{"compound": "SiBrI_ad → SiBr_ad + I_ad on TiSi₂(021) (C49 phase, Si termination, axes b > c > a)", "method": "rev-vdW-DF2", "remark": "the saddle has no imaginary mode on a rigid slab", "TS Si···I distance (bond cleavage) [Å]": 3.21, "net Bader charge on the adsorbate in the activated complex [e]": -0.46, "ZPE(TS) − ZPE(reactant state) [eV]": 0.00}
{"compound": "the reaction cyclo[CH(SiI2)CHCHCHCH]* → cyclo[CH(SiI)CHCHCHCH]* + I* on Ni/Si-terminated NiSi(111)", "method": "rev-vdW-DF2", "TS Si···I distance (bond cleavage) [Å]": 3.43, "imaginary frequency of the transition state (magnitude, rigid slab) [cm^-1]": 67, "net Bader charge on the adsorbate in the activated complex [e]": -1.22, "ZPE(TS) − ZPE(reactant state) [eV]": -0.02}